Formula & Space group & Functional & Result \\
\hline
Al₄Pd₂Zr₃ & C2/m, monoclinic & r2SCAN meta-GGA & interband imaginary permittivity ε″ at 3 eV 11; interband imaginary permittivity ε″ at 5 eV 12 \\
C₁₈H₉Cl₂N₃O₃ & P1̄, triclinic & r2SCAN + spin-orbit coupling & valence-band spin-splitting energy 0.00 meV; k-linear spin-splitting coefficient of the valence band 0.00 eV Å; spin-orbit-induced spin splitting in the conduction band 0.00 meV; conduction-band spin-splitting coefficient α 0.00 eV Å \\
BaSeF6 & R-3m & r2SCAN meta-GGA & compression modulus 56 GPa \\
PdCuGa & P3m1 & r2SCAN meta-GGA & compression modulus 152 GPa \\
C₁₃H₁₁Cl₂N₂Sb & P2₁/m, monoclinic & r2SCAN+rVV10 & ⟨q_Bader⟩(N) -1.37 e; ⟨q_Bader⟩(H) 0.09 e; ⟨q_Bader⟩(C) 0.12 e; ⟨q_Bader⟩(Sb) 1.54 e; ⟨q_Bader⟩(Cl) -0.70 e \\
Ba5In5O12 & P-1 & r2SCAN meta-GGA & number of electrons in occupied 2p states per O atom 5.1; O 2p-band center vs. EF (occupied states) -3.75 eV \\
Al₅CoCr & P4/mmm, tetragonal & r2SCAN meta-GGA & real part ε1 of the complex permittivity for 633 nm light 2.1; dielectric loss factor ε″ at 633 nm wavelength 18 \\
GaAu₃Sr & P6₃/mmc, hexagonal & r2SCAN meta-GGA & interband imaginary permittivity ε″ at 0.5 eV 51; interband imaginary permittivity ε″ at 0.75 eV 30; interband imaginary permittivity ε″ at 1 eV 46; interband imaginary permittivity ε″ at 1.25 eV 37; interband imaginary permittivity ε″ at 1.5 eV 29; interband imaginary permittivity ε″ at 2 eV 15 \\
Mg(ClO4)2 & P21/c & r2SCAN meta-GGA & ∂Eg/∂p 99.1 meV/GPa; theoretical volume deformation potential of the band gap aV -3.20 eV; theoretical dE_g^dir/d ln V -3.70 eV; modulus of hydrostatic compression 32.3 GPa \\
Ni₂VP₂ & P3̄m1, trigonal & r2SCAN meta-GGA & Ni quadrupolar coupling constant CQ (absolute value) 7.62 MHz; highest NQR transition frequency for Ni 3.85 MHz; principal EFG component Vzz at the P site 1.81 ×10²¹ V/m²; EFG asymmetry (P) 0.02 \\
Y3Ru & Pnma & r2SCAN meta-GGA & ρλ figure of merit along the worst transport axis 45.7 ×10⁻¹⁶ Ω m² \\
C₁₇H₁₅BrO₄ & Pc, monoclinic & r2SCAN+rVV10 & hull distance 222 meV atom⁻¹; crystal binding energy relative to isolated atoms 5.05 eV atom⁻¹; density 1.65 g/cm³ \\
RuCoSe₄ & P2₁/c, monoclinic & r2SCAN meta-GGA & principal EFG component Vzz at the Co site -2.97 ×10²¹ V/m²; EFG asymmetry (Co) 0.20; Co quadrupolar coupling constant CQ (absolute value) 30.2 MHz; highest NQR transition frequency for Co 6.44 MHz; principal EFG component Vzz at the Ru site -4.07 ×10²¹ V/m²; EFG asymmetry (Ru) 0.57 \\
ullmannite-type IrBiS & - & HSE06 hybrid DFT & theoretical band-gap energy 1.41 eV \\
K2CdBr2F2 & I4/mmm & r2SCAN+rVV10 & hull distance 0.0 meV atom⁻¹; crystal binding energy relative to isolated atoms 3.36 eV atom⁻¹; density 3.98 g/cm³ \\
Co₂SrAsP & I4mm, tetragonal & r2SCAN meta-GGA & reflectance at 450 nm 33 %; reflectance at 550 nm 43 %; reflectance at 633 nm 43 %; reflectance at 650 nm 44 % \\
TiPuBa₂O₆ & Fm3̄m, cubic & r2SCAN meta-GGA & electron band mass 32.00 mₑ \\
Al₄PtPd₃Y₂ & P4̄m2, tetragonal & r2SCAN meta-GGA & number of electrons in occupied 3p states per Al atom 2.2; Al 3p-band center vs. EF (occupied states) -3.04 eV \\
ReK₃H₆ & Fm3̄m, cubic & r2SCAN meta-GGA & Re–H nearest-neighbor distance 1.77 Å; K–H nearest-neighbor distance 2.50 Å \\
GaMnCuO₄ & P4₁22, tetragonal & r2SCAN+U & compression modulus 178 GPa \\
Ag₅Ni₂La₄ & P2/m, monoclinic & r2SCAN meta-GGA & reflectance at 450 nm 50 %; reflectance at 550 nm 54 %; reflectance at 633 nm 55 %; reflectance at 650 nm 55 % \\
SbSe₂ & R3̄m, rhombohedral & r2SCAN+rVV10 & DOS at the Fermi level 0.63 per eV per atom \\
La2PdAg3 & Pmm2 & r2SCAN meta-GGA & ΔEf -0.43 eV atom⁻¹ \\
Ag₃CsCl₄ & Cmmm, orthorhombic & r2SCAN+rVV10 & electron band mass 0.39 mₑ \\
EuNbO3 & Imma & r2SCAN meta-GGA & unscreened Drude ħω_p 4.24 eV; ħω of the lowest plasmon 2.34 eV; width of the transparent window on the high-energy side of the plasmon 0.00 eV; plasmonic figure of merit −ε′/ε″ at 633 nm 0.63; total solar absorptance of an opaque surface 52 %; visible transmittance T_vis at a film thickness of 10 nm 82 % \\
Ti₂O₂F₃ & Cc, monoclinic & r2SCAN+U shifted to the HSE06 gap & long-wavelength refractive index 2.06; high-frequency dielectric constant 4.26; RI at 589 nm 2.39; optical birefringence (λ → ∞) 0.251; birefringence value (Δn) at λ = 589 nm 0.871; threshold energy for direct absorption of 1 per micrometer 1.76 eV \\
AgSrGe & P6̄m2, hexagonal & r2SCAN meta-GGA & DOS at the Fermi level 0.36 per eV per atom \\
K3CuF7 & P4/mbm & r2SCAN meta-GGA & ρλ figure of merit along the worst transport axis 250 ×10⁻¹⁶ Ω m² \\
RuMgRa₂O₆ & Fm3̄m, cubic & r2SCAN meta-GGA & ⟨q_Bader⟩(Ra) 1.64 e; ⟨q_Bader⟩(Mg) 1.77 e; ⟨q_Bader⟩(Ru) 2.18 e; ⟨q_Bader⟩(O) -1.20 e \\
V₂Ta₄Ge₃C₃ & C2/c, monoclinic & r2SCAN meta-GGA & principal EFG component Vzz at the V site 0.74 ×10²¹ V/m²; EFG asymmetry (V) 0.50; V quadrupolar coupling constant CQ (absolute value) 0.933 MHz; highest NQR transition frequency for V 0.195 MHz \\
CoIr2 & Cmcm & r2SCAN meta-GGA & elastic constant C44 223 GPa; elastic constant C55 201 GPa; elastic constant C66 216 GPa \\
Fr₂B₁₂H₁₂ & Fm3̄, cubic & r2SCAN meta-GGA & number of electrons in occupied 2p states per B atom 2.4; centroid of the occupied B 2p PDOS (E_VBM = 0) -2.08 eV; number of electrons in occupied 1s states per H atom 1.0; centroid of the occupied H 1s PDOS (E_VBM = 0) -2.28 eV \\